LaY2Sb2 [P4/mbm], 121Sb Mössbauer resonance
functional: r2SCAN+rVV10
isomer shift against InSb (Sb): 1.34 mm/s
quadrupole coupling (Sb): 2.93 mm/s
field gradient Vzz (Sb): -6.68 ×10²¹ V/m²
field gradient's asymmetry (Sb): 0.84

K3NpSb3Se8 [R-3m], 121Sb Mössbauer resonance
functional: r2SCAN+rVV10
isomer shift against InSb (Sb): -8.30 mm/s
quadrupole coupling (Sb): 1.14 mm/s
field gradient Vzz (Sb): 2.60 ×10²¹ V/m²
field gradient's asymmetry (Sb): 0.99